Calculated properties

When BaPd2O3 (#65) is calculated with PET-OMat-S (machine-learned potential) (remark: without LO-TO splitting), the highest zone-center phonon is 574 cm⁻¹.
When Mg2As2O7 (#2) is calculated with MACE-MPA-0 (machine-learned potential), the formation energy is -2.02 eV per atom.